DFT results

## BeO5TaY (C2/c), (10-2) face
r2SCAN results
ionisation energy: 7.60 eV